Calculated properties

Ag<sub>2</sub>CaSnS<sub>4</sub> [#121]
functional: SevenNet-0+D3(BJ) (machine-learned potential)
remark: doubtful: it relaxed to a cell whose proportions differ from the given one's by over 8%
elastic stiffness c44: 7.13 GPa
VRH Poisson's ratio: 0.429

CdZn<sub>3</sub>SnO<sub>6</sub> [#160]
functional: GGA-PBEsol
elastic stiffness c44: 31.35 GPa
VRH Poisson's ratio: 0.391
longitudinal sound speed in the polycrystalline material: 5.367 km s⁻¹
S-wave velocity of the polycrystalline material: 2.273 km s⁻¹
Debye temperature from elastic constants: 329.2 K

Ca<sub>4</sub>SeTe<sub>3</sub> [#160]
functional: PET-OMat-S (machine-learned potential)
elastic stiffness c44: 2.32 GPa
VRH Poisson's ratio: 0.431
longitudinal sound speed in the polycrystalline material: 3.219 km s⁻¹
S-wave velocity of the polycrystalline material: 1.123 km s⁻¹
Debye temperature from elastic constants: 108.9 K

YPtAu<sub>2</sub> [#139]
functional: MACE-MPA-0 (machine-learned potential)
elastic stiffness c44: 50.50 GPa
VRH Poisson's ratio: 0.353
longitudinal sound speed in the polycrystalline material: 3.511 km s⁻¹
S-wave velocity of the polycrystalline material: 1.673 km s⁻¹
Debye temperature from elastic constants: 209.5 K